Simulation summary

Task: estimate the PBEsol result for a Cl-for-Se substitution (ClSe) in stannite Ag₂CdSnSe₄ (1/20 substitution) (remark: doubtful).
Answer: energy of substitution -0.2 eV

Task: estimate the r2SCAN result for an As-for-S substitution (AsS) (site 2 of 3) in monoclinic BeZn₅S₃Se₃ in Cm (1/9 substitution).
Answer: energy of substitution 2.6 eV

Task: estimate the SevenNet-l3i5 (machine-learned potential) result for V substituting for Ta in TaWMoP3 in R3 (1 in 4).
Answer: energy of substitution 0.5 eV

Task: estimate the PBEsol result for a Mn-for-Fe substitution (MnFe) in tetragonal FeNi₅P in P4/mmm (1/4 substitution).
Answer: energy of substitution -0.2 eV

Q: What does r2SCAN+D3(BJ) give for a Br-for-Se substitution (BrSe) (3-fold site) in monoclinic Sb₆Se₄Te₅ in C2/m (1/12 substitution)?
A: The energy of substitution is -0.2 eV.

Task: estimate the PBEsol result for a Pb-for-Sr substitution (PbSr) in antiferrodistortive strontium titanate (1/8 substitution).
Answer: energy of substitution 4.5 eV

Q: What does TM give for a Bi-for-Si substitution (BiSi) (9-fold site) in hexagonal LaNi₆Si₄ in P6̄m2 (1/12 substitution) (remark: doubtful: it includes the strain energy of another functional's geometry)?
A: The energy of substitution is 2.8 eV.

Task: estimate the MS1 result for a Bi-for-Ge substitution (BiGe) (site 2 of 8) in trigonal ordered Sn₀.₂₅Si₀.₂₅Ge₀.₅ in P3m1 (1/24 substitution) (remark: doubtful: it includes the strain energy of another functional's geometry).
Answer: energy of substitution 1.1 eV